Calculated properties

rhombohedral Pb2NBr (R-3m, rhombohedral)
functional: BLYP
DOS near E_F (about ±0.2 eV): 0.107 states/eV per atom